Calculated properties

With r2SCAN+rVV10, we obtain for the reaction O-H* + O-Zr(NEtMe)3* → (O)2Zr(NEtMe)2* + HNEtMe (later ligand exchange; following O-H* + Zr(NEtMe)4 → O-Zr(NEtMe)3* + HNEtMe; the grafted Zr is bonded to one O of the surface) on amorphous SiO2 with 4.1 OH per nm² (1.45 nm² cell) (remark: this method missed its lab check on barriers; may be largely strain; one patch of a glass that a learned potential made) an activation barrier of 0.20 eV, a reverse barrier (from the adsorbed products) of 0.95 eV and an overall barrier (largest rise from any state to a later one, desorption included) of 0.72 eV.

Calculations on the reaction SiHCl3 → SiHCl2* + Cl* (opening one of the surface's Si-Si bonds) on 2×1-reconstructed Si(100) with both atoms of each dimer terminated by one H apiece (1.18 nm² cell) with HSE06-D3(BJ)//r2SCAN+rVV10 (remark: r2SCAN+rVV10 missed its lab check on barriers; a lower path may exist) yield an activation barrier (from the adsorbed state) of 2.42 eV and a transition-state energy (relative to the separated reactants) of 1.96 eV.

Calculations on the reaction SiH2(g) + Cl* → SiH2Cl* (insertion in a surface bond) at a surface Ge atom next to Ge on (2×1) phase of Cl-covered Si(001) (2.36 nm² cell) with ωB97M-V//r2SCAN+rVV10 (remark: not checked against measurements; a lower path may exist) yield an activation barrier (from the adsorbed state) of 0.03 eV and a reverse barrier of 1.48 eV.

With rev-vdW-DF2//r2SCAN+rVV10, we obtain for the reaction O-H* + SiH3(NiPr2) → O-SiH3* + HNiPr2 (first ligand exchange) on hydroxylated wurtzite ZnO(0001), with 5.6 bridging OH per nm² (1.08 nm² cell) (remark: r2SCAN+rVV10 missed its lab check on barriers; a barrierless path may exist; other bonds change too; the polar slab has an unscreened field) an activation barrier (from the adsorbed state) of 0.15 eV and an overall barrier (largest rise from any state to a later one, desorption included) of 1.05 eV.

With RPBE//r2SCAN+rVV10, we obtain for the ligand transfer O* + CF4 → O-CF3* + F*, which hands F to a top Mo atom (originally bonded to 6 O) on bare alpha-MoO3(010) (1.29 nm² cell) (remark: not checked against measurements; the slab may be too thin) an activation barrier (from the adsorbed state) of 3.35 eV, a transition-state energy (relative to the separated reactants) of 3.64 eV, a reverse barrier of 2.32 eV and an overall barrier (largest rise from any state to a later one) of 3.64 eV.

Calculations on the reaction O-[C3H9Si]* + Mo(NtBu)2(NMe2)2 → O-Mo(NtBu)2(NMe2)* + [C3H9Si]NMe2 (Mo(NtBu)2(NMe2)2 = bis(tert-butylimido)bis(dimethylamido)molybdenum) at a full inhibitor layer of (dimethylamino)trimethylsilane (bound by SiMe3(NMe2) + H* → SiC3H9* + C2H7N; 2.7 per nm²), less one molecule per cell, on amorphous Al2O3 with 7.2 OH per 100 Å² of surface (1.11 nm² cell) with HSE06-D3(BJ)//r2SCAN+rVV10 (remark: not checked against measurements; crowded by its periodic images; one patch of a glass that a learned potential made; the slab has a lower form) yield an activation barrier (from the adsorbed state) of 1.77 eV.

With r2SCAN+rVV10, we obtain for the etch step (*N)2(*NH)SiH + H2O(g) → (*N)2(*NH)Si(OH) + H2(g) (H2O replacing H) on (0001) face of beta-Si3N4 carrying 6.0 NH2 and 6.0 NH groups per square nanometer (1.50 nm² cell) (remark: this method missed its lab check on barriers) an activation barrier (from the adsorbed state) of 2.11 eV, a transition-state energy (relative to the separated reactants) of 1.49 eV and a reverse barrier (from the adsorbed products) of 2.91 eV.

Calculations on the reaction N-H* + Ru(PhEt)(Et-chd) → N-Ru(Et-chd)(PhEt·H)* (Ru(PhEt)(Et-chd) = (1-ethyl-1,4-cyclohexadiene)(ethylbenzene)ruthenium) on AlN(0001) with 3/4 ML NH2 and 1/4 ML NH3 on the top-layer Al atoms (1.00 nm² cell) with rev-vdW-DF2//r2SCAN+rVV10 (remark: r2SCAN+rVV10 missed its lab check on barriers; a lower path may exist; crowded by its periodic images; the polar slab has an unscreened field) yield an activation barrier (from the adsorbed state) of 3.10 eV and a transition-state energy (relative to the separated reactants) of 2.29 eV.

With RPBE//r2SCAN+rVV10, we obtain for the reaction toluidine → C7H8N* + H* (by N-H scission; toluidine = p-toluidine) on bare Cu(111) (0.88 nm² cell) (remark: r2SCAN+rVV10 missed its lab check on barriers) an activation barrier (from the adsorbed state) of 1.92 eV and a transition-state energy (relative to the separated reactants) of 2.47 eV.

Calculations on the reaction SiH4(g) + H* → SiH3* + H2(g) (exchange with a surface group; the molecule's H atom bonds to the surface group's H atom, and the rest of the molecule stays on the surface) at a surface N atom on H-covered GaN(000-1) surface (H on three top atoms in four, 1.05 nm² cell) with HSE06-D3(BJ)//r2SCAN+rVV10 (remark: not checked against measurements) yield an activation barrier (from the adsorbed state) of 0.79 eV, a transition-state energy (relative to the separated reactants) of 0.18 eV, a reverse barrier (from the adsorbed products) of 0.66 eV and an overall barrier (largest rise from any state to a later one, desorption included) of 0.79 eV.

With r2SCAN+rVV10, we obtain for the reaction Si-O + H2O → Si-OH + H-O of one molecule with one Si-O bond in amorphous Na2Si2O5 (at one 1.58 Å bond picked as typical, with the attacked Si bonded to 4 O, and the leaving O to 1 Si and 3 Na at angles of 92°, 108° and 132° to the bond) (remark: barely checked against measurements; a learned potential made the glass; other bonds change too; probably about 0.2 eV too low, to judge by coupled cluster on molecules; the search is unsure in glasses with a metal; includes the molecule's move from another atom, where it may react more easily; the attacked bond doesn't fully break) an activation barrier (from the molecule's lowest state beside the bond) of 0.87 eV.

Calculations on the etch step NF3(g) → F (on 3 Pd) + NF2 (on 1 Pd) (NF3 breaking its N-F bond) on uncovered Pd(111) surface (1.05 nm² cell) with r2SCAN+rVV10 (remark: not checked against measurements; r2SCAN+rVV10's magnetism here may be an artefact) yield an activation barrier (from the adsorbed state) of 0.17 eV, a transition-state energy (relative to the separated reactants) of -0.24 eV, a reverse barrier of 1.66 eV and an overall barrier (largest rise from any state to a later one) of 0.17 eV.

With optB88-vdW//r2SCAN+rVV10, we obtain for the reaction Mo(C6H6)2 → C12H11Mo* + H* (by C-H scission) at a full inhibitor layer of butanethiol (bound by BuSH → C4H9S* + ½ H2; 5.9 per nm²) on Mo (110), bare (1.54 nm² cell) (remark: not checked against measurements; from a constrained structure, not a true saddle; the inhibitors move aside, over an unknown barrier) an activation barrier (from the adsorbed state) of 7.03 eV.

With HSE06-D3(BJ)//r2SCAN+rVV10, we obtain for the etch step (*Si)3CH + H2O(g) → (*Si)3C(OH) + H2(g) (H2O replacing H) on hydrogen-terminated 4H-SiC(000-1) with one C-H bond per top-layer C atom (0.98 nm² cell) (remark: r2SCAN+rVV10 missed its lab check on barriers; a lower path may exist; on the hexagonally stacked one of this polytype's two terraces) an activation barrier (from the adsorbed state) of 4.67 eV, a transition-state energy (relative to the separated reactants) of 4.51 eV, a reverse barrier (from the adsorbed products) of 3.03 eV and an overall barrier (largest rise from any state to a later one, desorption included) of 4.67 eV.

With RPBE//r2SCAN+rVV10, we obtain for the reaction MoF6 → MoF5* + F* (dissociative adsorption) on TiN(100) clean surface (1.16 nm² cell) (remark: r2SCAN+rVV10 missed its lab check on barriers; a higher saddle may lie on the way; a structure isn't fully relaxed; its electronic state is in doubt; the path was followed in a higher electronic state) an activation barrier (from the adsorbed state) of 0.83 eV, a transition-state energy (relative to the separated reactants) of -2.13 eV and a reverse barrier of 2.37 eV.

With HSE06-D3(BJ)//r2SCAN+rVV10, we obtain for the reaction O-H* + GaMe3 → O-GaMe2* + CH4 (first ligand exchange) on hydroxylated monoclinic ZrO2(-111), with 2.3 terminal OH, 2.3 bridging OH and 2.3 H2O per nm² (1.33 nm² cell) (remark: r2SCAN+rVV10 missed its lab check on barriers; other bonds change too) an activation barrier (from the adsorbed state) of 0.76 eV and an overall barrier (largest rise from any state to a later one, desorption included) of 0.76 eV.

Calculations on the reaction Si-Si + H2O → Si-OH + H-Si of one molecule with one Si-Si bond in Si44O66 model of amorphous SiOₓ with x = 1.5 (at the bond with the lowest transition state found) with r2SCAN+rVV10 (remark: barely checked against measurements; the glass is a bond-switching model; probably about 0.2 eV too low, to judge by coupled cluster on molecules) yield an activation barrier (from the molecule's lowest state beside the bond) of 1.35 eV.

With rev-vdW-DF2//r2SCAN+rVV10, we obtain for the reaction GeH4 → GeH3* + H* (with the H going to the surface's N or O, opening one of the surface's Si-N bonds) on amorphous Si2N2O with 1.7 NH2, 3.4 OH and 3.4 NH per nm² (1.18 nm² cell) (remark: r2SCAN+rVV10 missed its lab check on barriers; an unconfirmed saddle; its edge-sharing tetrahedra may be unusually reactive; one patch of a glass that a learned potential made; the slab has a lower form) an activation barrier (from the adsorbed state) of 1.67 eV and a transition-state energy (relative to the separated reactants) of 1.43 eV.

With r2SCAN+rVV10, we obtain for the reaction H(g) + Br* → HBr(g) (abstraction by a radical) at a surface Ge atom on Br/Ge(111) (1.25 nm² cell) (remark: this method missed its lab check on barriers; no saddle was found) an activation barrier (from the start of the path) of 0.00 eV and an overall barrier (largest rise from any state to a later one, desorption included) of 0.36 eV.

Calculations on the reaction C4H9S* + H* → BuSH at a full inhibitor layer of butanethiol (bound by BuSH + OH* → C4H9S* + H2O; 2.7 per nm²) on amorphous TiO2 with 4.1 OH per 100 Å² of surface (1.46 nm² cell) with rev-vdW-DF2//r2SCAN+rVV10 (remark: r2SCAN+rVV10 missed its lab check on layers' densities and losses; a higher saddle may lie on the way; one patch of a glass that a learned potential made; the reference surface relaxed to a lower form) yield an activation barrier of 0.78 eV.

With r2SCAN+rVV10, we obtain for the etch step *WCl3 + *Cl → WCl4(g) (the W is an adatom, and takes Cl from the terrace) on W(110) with 5.3 Cl/nm² on the terrace (1.13 nm² cell) (remark: not checked against measurements) an activation barrier (from the start of the path) of 0.67 eV and a reverse barrier (from the adsorbed products) of 0.13 eV.

With r2SCAN+rVV10, we obtain for the reaction BH3(g) → BH2* + H* (dissociative adsorption) at the two atoms of one dimer (bare Si and bare Si) on clean Si(001)-2×1, with one Sb atom in the nearest like top site that isn't bonded to the site (2.36 nm² cell) (remark: this method missed its lab check on barriers) an activation barrier (from the adsorbed state) of 0.07 eV, a transition-state energy (relative to the separated reactants) of -2.16 eV and a reverse barrier of 0.04 eV.

With RPBE//r2SCAN+rVV10, we obtain for the reaction Si2H6(g) → SiH3* + SiH3* (dissociative adsorption; SiH3 goes to the P atom and SiH3 to the Si atom) at the two atoms of one dimer (bare Si and bare P) on Si(001)-(2×1):H surface, apart from the reacting sites (2.36 nm² cell) (remark: r2SCAN+rVV10 missed its lab check on barriers) an activation barrier (from the adsorbed state) of 0.38 eV, a transition-state energy (relative to the separated reactants) of 0.74 eV, a reverse barrier of 0.82 eV and an overall barrier (largest rise from any state to a later one) of 0.74 eV.

Calculations on the reaction O-H* + HfCl4 → O-HfCl3* + HCl on OH-covered wurtzite CoO(0001) (5.7 bridging OH/nm²) as a model for the native oxide on Co (1.40 nm² cell) with optB88-vdW//r2SCAN+rVV10 (remark: r2SCAN+rVV10 missed its lab check on barriers; includes a rearrangement of the surface; other bonds change too; the products lie above the transition state; the saddle covers only an earlier part of the step; the saddle covers only part of the step; this method nearly closes the oxide's gap) yield an activation barrier (from the adsorbed state) of 0.63 eV.